gaseous ZnF(acac), name: (acetylacetonato)fluorozinc
functional: r²SCAN-D4//ωB97X-D3(BJ)
remark: not checked against measurements
vertical ionization energy: 9.12 eV
adiabatic ionization energy: 8.77 eV
vertical electron affinity: 0.27 eV
adiabatic electron affinity: 0.65 eV
anion vertical detachment energy: 0.87 eV